First-principles data

Compound & Symmetry & Case & Method & Remark & Result \\
\hline
Ta3Ag2 & I4/mmm & (110) surface, 4.7 Å film & PET-MAD-S 1.6 (machine-learned potential) & - & surface energy 1.9 J/m² \\
MgNi4Al8 & C2/m & neutral Ni-on-Al antisite (10-fold site), 26-atom cell & r²SCAN & - & density of states within about 0.4 eV of the Fermi level 0.356 states/eV per atom \\
CdHg2SeTe2 & Cm & neutral cadmium self-interstitial, 36-atom supercell & r²SCAN & doubtful & net spin moment of the cell 0.250 μB; largest spin moment on one atom 0.075 μB \\
Al4PAsSb2 & Amm2 & - & WC & - & formation energy -0.3 eV per atom \\
InGaAl8P8Sb2 & C2 & - & PET-OMAD-S+D3(BJ) (machine-learned potential) & - & volume 22 Å³ per atom \\
scandium thiophosphate (ScPS4) & - & titanium incorporated on the scandium sublattice in a sheet, 1 out of 6 & HSE & - & lattice constant a 6.219 Å; lattice constant b 6.513 Å; height between the outermost atoms 4.884 Å; mean distance from the doped site to its 7 nearest neighbours 2.612 Å; change in area per atom -0.689 % \\
HfTiInAl & P4mm & neutral aluminum-site vacancy, 32-atom simulation cell, with respect to the elemental phases & GGA-PBEsol & - & formation energy 3.1 eV \\
wolframite-type gallium tantalate & - & (010) surface plane, 5.6 Å slab & SOGGA & doubtful: the cells may differ in a second way, such as a distortion that only some of them made, so their differences needn't come from the stated change & electron affinity 3.7 eV \\
Nb6PtGe & Pm-3 & neutral Nb-on-Pt antisite, 32-atom cell, from the pure elements & GGA-PBEsol & - & formation energy 1.2 eV \\
ScSbSe2Te & - & free-standing 2D crystal & HSE & doubtful & electron affinity 3.6 eV \\
PdCu2Sn2 & P-6m2 & (11-20) surface plane, 8.8 Å slab & optB88-vdW & doubtful: it includes the strain energy of another functional's geometry & surface energy 0.8 J/m² \\
gadolinium chromate(V) zircon & - & (110) surface plane, 10.1 Å slab & HSE12s & - & net magnetic moment 1.3 μB per atom \\
BaSi2TeO8 & C2/m & aluminum incorporated on the silicon sublattice, 1 out of 6 & DD-RSH-CAM & - & theoretical widest gap near the Fermi level 6.058 eV; theoretical gap between filled and empty levels 6.058 eV; net spin moment of the cell 1 μB; largest spin moment on one atom 0.814 μB \\
germanium disulfide (GeS2) & P42/nmc & tin incorporated on the germanium sublattice, 1 out of 8 & rVV10 & - & substitution energy 0.0 eV \\
ordered PdIn0.5Ga0.5 & P4/mmm & (110) surface plane, 4.3 Å slab & r²SCAN & - & surface energy 1.0 J/m² \\
SnGeO4 & Cmmm & Fe substituting for Ge, 1 in 8 & sX-LDA & - & theoretical gap between filled and empty levels 1.230 eV; net spin moment of the cell 2 μB; largest spin moment on one atom 3.229 μB \\
Ag8Cu & P-1 & (010) surface, 9.7 Å film & GGA-PBEsol & - & surface energy 1.2 J/m² \\
Rh4Ni5 & I4/mmm & - & HSE & doubtful: the cells may be in different spin or electronic states, so their differences needn't come from the stated change & density of states within about 0.2 eV of the Fermi level 0.487 states/eV per atom; spin polarisation near the Fermi level -52.10 % \\
Nb2GaC & R-3m & (11-20) surface, 6.2 Å film & r²SCAN & - & density of states within about 0.2 eV of the Fermi level 0.585 states/eV per atom \\
NdTlMo2O8 & P4/nnc & - & r²SCAN & - & theoretical gap between filled and empty levels 0.000 eV \\
RhSbO4 & I41md & neutral antimony-site vacancy, 24-atom supercell & GGA-PBEsol & - & density of states within about 0.4 eV of the Fermi level 0.523 states/eV per atom \\
Zr2TiS3Se3 & Cm & free-standing 2D crystal, 1 monolayer & r²SCAN+D3(BJ) & - & electron affinity 5.5 eV \\
Al6C3N2 & R-3m & F substituting for C (6-fold site), 1 in 12 & r²SCAN & - & substitution energy -0.2 eV \\
TaVO5 & Pnma & - & HSE & doubtful: it includes the strain energy of another functional's geometry & formation energy -2.8 eV per atom \\